{"formula": "Sb2S2Se", "sg": "R-3m", "xc": "r2SCAN+D3(BJ)", "arithmetic mean of the Voigt and Reuss shear moduli [GPa]": 22.40, "VRH Young's modulus [GPa]": 55.80, "C11 [GPa]": 95.51, "C12 [GPa]": 31.43, "C13 [GPa]": 18.72}
{"formula": "Co2Pt7", "sg": "Fmmm", "xc": "PET-OMat-S (machine-learned potential)", "arithmetic mean of the Voigt and Reuss shear moduli [GPa]": 79.78, "VRH Young's modulus [GPa]": 213.0, "Poisson's ratio (Hill)": 0.335, "polycrystalline P-wave velocity [km s⁻¹]": 4.157, "aggregate shear-wave velocity V_S [km s⁻¹]": 2.072, "elastic Debye temperature θ_D [K]": 282.4}
{"formula": "Cu2TeSe6", "sg": "P-31m", "xc": "HSE06", "arithmetic mean of the Voigt and Reuss shear moduli [GPa]": 17.28, "VRH Young's modulus [GPa]": 48.20, "C11 [GPa]": 96.11, "C12 [GPa]": 61.60, "C13 [GPa]": 66.20, "C33 [GPa]": 111.1}
{"formula": "Nb6Mo5Al", "sg": "Immm", "xc": "PET-OMat-S (machine-learned potential)", "arithmetic mean of the Voigt and Reuss shear moduli [GPa]": 66.45, "VRH Young's modulus [GPa]": 179.2, "Poisson's ratio (Hill)": 0.348, "polycrystalline P-wave velocity [km s⁻¹]": 5.737, "aggregate shear-wave velocity V_S [km s⁻¹]": 2.766, "elastic Debye temperature θ_D [K]": 360.4}
{"formula": "Y3C2", "sg": "R-3m", "xc": "SevenNet-0 (machine-learned potential)", "arithmetic mean of the Voigt and Reuss shear moduli [GPa]": 25.86, "VRH Young's modulus [GPa]": 68.65, "C11 [GPa]": 147.5, "C12 [GPa]": 49.28, "C13 [GPa]": 35.85, "C33 [GPa]": 84.59}
{"formula": "In2Tl2Al3Sb7", "sg": "R3m", "xc": "PET-OMat-S (machine-learned potential)", "arithmetic mean of the Voigt and Reuss shear moduli [GPa]": 18.32, "VRH Young's modulus [GPa]": 47.53, "C11 [GPa]": 66.38, "C12 [GPa]": 25.97, "C13 [GPa]": 22.92, "C33 [GPa]": 75.07}
{"formula": "ordered CuBS1.5Se0.5", "sg": "Pc", "xc": "PET-OMAD-S (machine-learned potential)", "arithmetic mean of the Voigt and Reuss shear moduli [GPa]": 60.94, "VRH Young's modulus [GPa]": 155.3, "maximum zone-centre vibrational frequency of the computational cell [cm-1]": 648.0, "total energy with respect to the C2 configuration with 50% unlike-atom pairs [meV/atom]": 2.839, "Poisson's ratio (Hill)": 0.274, "polycrystalline P-wave velocity [km s⁻¹]": 6.477}
{"formula": "Pb2SnCdTe4", "sg": "R-3m", "xc": "SevenNet-0 (machine-learned potential)", "arithmetic mean of the Voigt and Reuss shear moduli [GPa]": 16.25, "VRH Young's modulus [GPa]": 42.98, "C11 [GPa]": 59.56, "C12 [GPa]": 30.81, "C13 [GPa]": 31.38, "C33 [GPa]": 56.78}